With DFT (PBEsol), we obtain for K4HClBr2 (P2/m) a mean atomic volume of 30.8 Å³/atom.

Calculations on tetragonal CsRbSe (P4/nmm, tetragonal) with sX-LDA yield a mean atomic volume of 39.2 Å³/atom.

Calculations on Zn6HgSe3Te4 (R3m) with HSE06 hybrid DFT yield a mean atomic volume of 27.3 Å³/atom.

Calculations on cubic MgTiPtPd (F-43m, cubic) with SOGGA11 yield a mean atomic volume of 16.0 Å³/atom.